DFT results

Calculations on CdZnNi<sub>2</sub>Mg<sub>4</sub>Ba<sub>2</sub> (P4mm) (on the lattice of Ba2Mg4Au2ZnCd) with r2SCAN+rVV10 (remark: doubtful) yield a density of states N(E) averaged over approximately E<sub>F</sub> ± 0.4 eV of 0.672 states/eV per atom.

With PET-OMat-S (machine-learned potential), we obtain for Y2NiAl4Ge2 (I4/mmm) (-2.4% biaxial strain in the (110) plane) a volume of 18 Å3/atom.

Calculations on Hg<sub>2</sub>Be<sub>2</sub>Se<sub>3</sub>Te (Cm) with r2SCAN (remark: doubtful: it includes the strain energy of another functional's geometry) yield an E<sub>f</sub> of -0.4 eV per atom.

Calculations on Tl<sub>3</sub>AuTi<sub>4</sub> (P4/mmm) with HISS+SOC yield a density of states N(E) averaged over approximately E<sub>F</sub> ± 0.2 eV of 0.621 states/eV per atom.